{"compound": "(0001) surface of β-Si3N4 with NH2 and NH coverages of 6.0 and 6.0 nm⁻²", "system": "N atom (in C7H13HfN2; bonded to 2 C and Hf; accepting an H bond from N) of the adsorbed product of the step N-Hf(C5H5)(NMe2)2* + NH3 → N-Hf(C5H5)(NH2)(NMe2)* + HNMe2 (earlier: HfCp(NMe2)3 binds at N-H and loses NMe2 as HNMe2), surface coverage 0.67 nm⁻²", "method": "r2SCAN on r2SCAN+rVV10 geometries", "remark": "the product may have lower forms", "Bader charge of N (ground state) [e]": -1.30, "Bader charge of N (with the core hole, counting its charge) [e]": -1.20, "adsorbate's gain of Bader electrons with the core hole (which overstates the charge transfer)": 0.15}